| formula | space group | system | theory | remark | result |
|---|---|---|---|---|---|
| amorphous Al2O3 film surface with an areal OH density of 7.2/nm² | - | trimethylaluminium adsorbed on a full inhibitor layer of acetic acid (bound by AcOH + OH* → C2H3O2* + H2O; 5.4 per nm²), less one molecule per cell,, in-plane cell area 1.11 nm², pressure of the gas 10 Pa | transition-state theory on optB88-vdW//r²SCAN+rVV10 | not checked against measurements; one patch of a glass that a learned potential made; the reference layer relaxed to a lower form; the slab has a lower form; with estimated vibrations | common logarithm of the fraction of sites occupied by the intact molecule at equilibrium at 250 °C, disregarding reactions -0.7 |
| diamond cubic Si | Fd-3m | vacancy of Si next to interstitial Li, charge +1, spin 1, about Cs symmetry, nucleus: Li with 3 Si at 2.45 to 2.54 Å, part of the defect, 2.45 Å from the atom with the most spin | DD-PBE0 on HSE06 geometries | - | isotropic hyperfine constant a(⁷Li) 16.6 MHz; b(⁷Li) in A∥ = a + 2b -2.26 MHz; C_Q(⁷Li) -0.13 MHz; local spin population from Voronoi analysis 0.275 electrons |
| beta-gallia | - | As_O, three-coordinate oxygen site (two Ga_tet neighbors), defect charge -1, As relaxed off-center, electron–phonon scattering not included, 1 × 10²⁰ defects per cm³ | HSE06 (partly with r²SCAN force constants) + T-matrix and Boltzmann transport | the same calculation in r2SCAN missed its lab check on dopants that give free carriers; the defect's scattering is probably a little low; the longest shear waves are probably too slow | average defect scattering rate of 1 THz phonons from the force-constant difference alone 1.7 ns⁻¹ |
| clean (0001) facet of Co | - | reaction Ru(EtCp)2 → C14H17Ru* + H* (by C-H scission; Ru(EtCp)2 = bis(ethylcyclopentadienyl)ruthenium) at a full inhibitor layer of aniline (bound by aniline → C6H6N* + ½ H2; 2.0 per nm²), less one molecule per cell,, in-plane cell area 1.47 nm², pressure of the gas 10 Pa | transition-state theory on optB88-vdW//r²SCAN+rVV10 | not checked against measurements; an unconfirmed saddle; with estimated vibrations | Arrhenius activation energy E_a with the adsorbed state as initial state, T = 250 °C 0.34 eV; lg(k/s⁻¹) for the reaction starting from the adsorbed state, 250 °C 9.8; log10 of the backward rate constant (s⁻¹) at 250 °C 5.1; log10 of the fraction of impinging molecules that react at 250 °C 0.0 |
| Hf0.5Zr0.5O2 in the tetragonal P42/nmc structure with Sr replacing 6.25% of the cations, charge-balanced by vacancies on 3.12% of the O sites | - | zero stress, one Hf15Zr15Sr2O62 special quasirandom structure (SQS) | r²SCAN+rVV10 | this method missed its lab check; the tetragonal cell is distorted, and is tetragonal only on average | total energy difference with respect to the polar Pca2_1 polymorph -21.5 meV per formula unit |
| elementary step SiH3SiH2SiH2* + * → SiH2SiH2* + SiH3* on Si-terminated TiSi2(111) in the C54 phase | - | - | optB88-vdW//rev-vdW-DF2 | the same calculation in rev-vdW-DF2 missed its lab check | activation energy from the adsorbed reactant 0.52 eV |
| amorphous In-Ga-Zn oxide (In:Ga:Zn = 3:1:2) | - | O atom (bonded to 1 In, 1 Ga and 1 Zn; 2.95 Å from the defect) at interstitial H (charge +1; as a hydroxyl; nearest metals Ga at 2.7 Å, In at 2.8 Å, In at 2.8 Å, In at 2.8 Å and Zn at 2.9 Å) | r²SCAN | not checked against measurements; a learned potential made the glass; includes a lasting rearrangement of the glass; without the cell's charged background, about 0.2 eV higher per unit of positive charge; with the core hole its sign may differ | O 1s XPS binding energy shift (initial-state approximation) referenced to the mean of all O sites in the defect-free film 0.28 eV; initial-state O 1s core-level shift (CLS) from the same atom's binding energy in the pristine structure -0.15 eV |
| the reaction SiCH3* → CH3* + Si* on Si-terminated tetragonal MoSi2(112) | - | - | harmonic transition-state theory on optB88-vdW//rev-vdW-DF2 | the same calculation in rev-vdW-DF2 missed its lab check on barriers; the surface itself rearranges | log10(k_f/s⁻¹) at 200 °C 2.1; log10(k_f/s⁻¹) at 300 °C 4.0; log10(k_f/s⁻¹) at 400 °C 5.3 |